DFT (r2SCAN) predicts that cotunnite-type CaCl2 has a mean clamped-ion dielectric constant of 3.171 and a polarization-averaged long-wavelength refractive index of 1.781. As measured, CaCl2 (Pnnm) has a refractive index of 1.52 (at 589 nm, 298 K).